First-principles data

formula  case  functional  remark  solution energy (taking up wurtzite InN and giving off wurtzite GaN) [eV per In]
unsupported (0001) nanosheet of 7 cation layers taken from the wurtzite polymorph of GaN (P6_3mc)  2×2 cell of 35 Å², terminated by 3 OH⁻ (positive face) and 3 H⁺ (negative face), with 1 Ga replaced by In in the surface cation layer at the negative face  r²SCAN on r²SCAN+rVV10 geometries  not checked against measurements  0.560